According to PBE0-D3(BJ)//ωB97X-D3(BJ), the gas-phase ion-pair formation e⁻ + ZnMe(CF3) → Zn(CF3)⁻ + CH3⁺ + e⁻ (remark: not checked against measurements) has a thermochemical threshold at 0 K of 11.40 eV.